| Formula | Space group | Theory | Result |
|---|---|---|---|
| Cr23C6 | Fm-3m, no. 225 | DFT (r2SCAN) | vibrational free energy at 50 K 56 meV/atom; vibrational free energy at 100 K 55 meV/atom; vibrational free energy at 200 K 46 meV/atom; vibrational free energy at 298 K 29 meV/atom; vibrational free energy at 600 K -62 meV/atom; vibrational free energy at 1000 K -239 meV/atom |
| calcium metavanadate | C2/c, no. 15 | DFT (r2SCAN) | average on-site IFC (Ca) 128 N/m; average on-site IFC (V) 783 N/m; average on-site IFC (O) 257 N/m |
| K2NiF4-type NiLa2O4 | - | PBEsol+U | electronic dielectric constant 5.44; ionic contribution to the dielectric constant 44.4; refractive index 2.33; optical birefringence 0.114; reflectivity below the band gap 0.160; αe 13.2 Å³ per formula unit |
| IrY6O12 | R-3, no. 148 | DFT (r2SCAN) | vibrational free energy at 50 K 62 meV/atom; vibrational free energy at 100 K 61 meV/atom; vibrational free energy at 200 K 52 meV/atom; vibrational free energy at 298 K 35 meV/atom; vibrational free energy at 600 K -54 meV/atom; vibrational free energy at 1000 K -227 meV/atom |